1. CuUSb (P6<sub>3</sub>/mmc), Ta<sub>U</sub> defect, 1 of 12 replaced: DFT (LDA) (remark: doubtful: it includes the strain energy of another functional's geometry) energy of substitution 0.32 eV
2. scheelite-type scandium vanadate, Cr<sub>V</sub> defect, 1 of 4 replaced: DFT-HSE06 (remark: doubtful: it includes the strain energy of another functional's geometry) energy of substitution 3.37 eV
3. rock-salt tin telluride, Se<sub>Sn</sub> defect, 1 of 16 replaced: SevenNet-l3i5 (machine-learned potential) energy of substitution 1.22 eV
4. Ni<sub>7</sub>CoSi<sub>2</sub>Ge<sub>2</sub> (Pm), Al<sub>Si</sub> defect (next to 10 Ni), 1 of 4 replaced: MACE-MPA-0 (machine-learned potential) energy of substitution 0.12 eV
5. ordered Sn<sub>0.6</sub>Si<sub>0.4</sub> (Cm), Al<sub>Si</sub> defect (next to 1 Si and 3 Sn), 1 of 12 replaced: DFT-r2SCAN energy of substitution 0.05 eV
6. Ta<sub>2</sub>Se (P4/nmm), Zr<sub>Ta</sub> defect (14-fold site), 1 of 16 replaced: DFT-r2SCAN (remark: doubtful: it includes the strain energy of another functional's geometry) energy of substitution 0.13 eV
7. wolframite-type indium vanadate (P2/c), Zr<sub>In</sub> defect, 1 of 4 replaced: DFT-r2SCAN energy of substitution -5.39 eV
8. Pd<sub>5</sub>Fe<sub>2</sub> (P-1), Mn<sub>Fe</sub> defect, 1 of 8 replaced: DFT (LDA) (remark: doubtful: it includes the strain energy of another functional's geometry) energy of substitution 0.02 eV
9. LaMgNO (Pca2<sub>1</sub>), Bi<sub>Mg</sub> defect, 1 of 8 replaced: GAM (remark: doubtful: it includes the strain energy of another functional's geometry) energy of substitution 4.35 eV
10. Pt<sub>2</sub>Sn<sub>2</sub>TiSe<sub>10</sub> (P3m1), In<sub>Pt</sub> defect (site 1 of 2), 1 of 6 replaced: DFT-r2SCAN (remark: doubtful: it includes the strain energy of another functional's geometry) energy of substitution -0.02 eV
11. PdAu3Ag5Sn3 (P3m1), Cu substituting for Pd, 1 in 4: DFT-HSE06 energy of substitution 0.98 eV
12. Nb<sub>4</sub>TaSr<sub>2</sub>O<sub>9</sub> (P4/mmm), N<sub>O</sub> defect (next to 2 Ta), 1 of 18 replaced: DFT-PBEsol energy of substitution 2.40 eV
13. SnGa<sub>5</sub>Ba<sub>5</sub> (P-6m2), Al<sub>Sn</sub> defect, 1 of 4 replaced: DFT-r2SCAN energy of substitution 1.97 eV
14. ordered Ta<sub>0.75</sub>Nb<sub>0.25</sub>Co<sub>2</sub> (P-4m2), Mo<sub>Ta</sub> defect (next to 12 Co and 4 Ta), 1 of 6 replaced: PET-OMat-S (machine-learned potential) energy of substitution 0.70 eV
15. TlGaF6 (R-3), Ge substituting for Tl, 1 in 4: DFT-r2SCAN (remark: doubtful) energy of substitution -1.47 eV
16. MnTiO<sub>4</sub> (I-4m2), manganese-site vanadium, 1 of 5 replaced: AM05 (remark: doubtful: it includes the strain energy of another functional's geometry) energy of substitution -2.67 eV